With SCAN, we obtain for tetragonal Ni$_2$PtMn (P4/mmm, #123) (using the Ni$_2$PtPd cell parameters) a density of states within about 0.2 eV of the Fermi level of 0.534 states/eV per atom, a mean Fermi velocity of 4.326 10⁵ m/s, a spin polarisation near the Fermi level of -24.14 % and a largest spin moment on one atom of 3.873 μB.
With PBEsol+SOC, we obtain for rhombohedral Ca$_2$Rh$_3$Cd (R$\bar{3}$m, #166) (using the Ca$_2$Rh$_3$Zn cell parameters) a density of states within about 0.2 eV of the Fermi level of 0.712 states/eV per atom.
With r2SCAN+SOC, we obtain for full-Heusler Co$_2$MnGa a density of states within about 0.2 eV of the Fermi level of 0.672 states/eV per atom, a largest spin moment on one atom of 3.038 μB and a largest orbital moment on one atom, in size of 0.012 μB. In the lab, it shows an ordered moment of 3 μB (L21, for Mn).
With r2SCAN+rVV10+SOC, we obtain for HfCuAl (P-6m2) a density of states within about 0.2 eV of the Fermi level of 0.519 states/eV per atom.
With HSE06 hybrid DFT, we obtain for cubic CoInSb (F$\bar{4}$3m, #216) a density of states within about 0.2 eV of the Fermi level of 0.473 states/eV per atom and a mean Fermi velocity of 6.895 10⁵ m/s.
With PBEsol+SOC, we obtain for Fe2Pd3Ni (C2/m) a density of states within about 0.2 eV of the Fermi level of 0.926 states/eV per atom, a largest spin moment on one atom of 3.008 μB and a largest orbital moment on one atom, in size of 0.061 μB.
Calculations on Ta8Al (I4/mmm) (-0.5% biaxial strain in the (001) plane) with r2SCAN meta-GGA yield a density of states within about 0.2 eV of the Fermi level of 0.934 states/eV per atom, an energy relative to the unstrained cell of 0.493 meV/atom and a mean in-plane stress, positive in tension of -1.089 GPa.
With TASK, we obtain for tetragonal Cd$_3$Sn$_2$SeTe$_4$ (I4mm, #107) a density of states within about 0.2 eV of the Fermi level of 0.105 states/eV per atom.